Calculations on the bound N–vacancy pair, with the vacancy on the Ta site, in cubic TaC in Fm-3m (N next to 5 Ta, host C displaced off the lattice sites) with DFT-r2SCAN yield a shortest N-Ta distance of 2.18 Å, a distance of N from the nearest ideal C site (a vacated one) of 0.14 Å and a distance of N from the nearest vacated Ta site of 2.4 Å.